Computed values

Y2Ni2Rh5Zn [P4/mbm] / r2SCAN meta-GGA / enthalpy of formation -0.47 eV/atom
Pt3RuCa2Si4 [No. 115] / r2SCAN meta-GGA / enthalpy of formation -1.00 eV/atom
RhPt3 [P4/mmm] / r2SCAN meta-GGA / enthalpy of formation -0.03 eV/atom
LaNiI [P-3m1] / r2SCAN+rVV10 / enthalpy of formation -0.96 eV/atom
Ni4PdCu [C2/m] / r2SCAN meta-GGA / enthalpy of formation 0.05 eV/atom
Mo6W3V [No. 11] / r2SCAN meta-GGA / enthalpy of formation -0.05 eV/atom
C2H6N4S [No. 2] / r2SCAN+rVV10 / enthalpy of formation -0.22 eV/atom
CePd3Ga8 [R-3m] / r2SCAN meta-GGA / enthalpy of formation -0.58 eV/atom